DFT results

According to r2SCAN+rVV10, a single Bi adatom at a B step (with a triangular microfacet) of Ir(111) (remark: this method missed its lab check on barriers) has a hopping activation energy along the base of the step of 0.622 eV. At the RPBE level, a single Fe adatom at a B step (with a triangular microfacet) of Zn(0001) (remark: the same calculation in r2SCAN+rVV10 missed its lab check on barriers; the adatom is metastable, as it's lower once it enters or rearranges the surface; it may sink or react before it hops) shows a hopping activation energy along the base of the step of 0.300 eV. According to r2SCAN+rVV10, an Ti monomer at a B step, the kind with triangular microfacets, on Ti(0001) (remark: this method missed its lab check on barriers; functionals disagree on its spin) has a hopping activation energy along the base of the step of 0.140 eV, an activation energy for hopping down over the step edge, starting at the upper edge of 1.252 eV and a descent saddle-point energy for the exchange mechanism, relative to the upper-edge adsorption site of 0.470 eV.